Calculated properties

formula & space group & method & result \\
\hline
K2AuTlI6 & P4/mmm, no. 123 & WC & density of states N(E) averaged over approximately EF ± 0.2 eV 0.333 states/eV per atom \\
Ti2SiGe & Pmmm, no. 47 & DFT-LDA & density of states N(E) averaged over approximately EF ± 0.2 eV 0.588 states/eV per atom; avg. Fermi velocity vF 3.804 10⁵ m/s \\